We ran rev-vdW-DF2 on the band of the C-H stretch of CH bonded to two C and Hf (5 modes per cell) at the reacting site after the step O-Hf(C5H5)(NMe2)(OH)* + H2O → O-Hf(C5H5)(OH)2* + HNMe2 (earlier: HfCp(NMe2)3 binds at O-H and loses NMe2 as HNMe2, then H2O replaces the grafted group's NMe2 with OH, releasing HNMe2) on low-cristobalite SiO2(101) (single-silanol coverage: 4.9 nm⁻²) (cell covering 1.6 square nanometres) (remark: the product may have lower forms) and found that its ⟨d⟩ of the stretching bonds is 1.090 angstrom.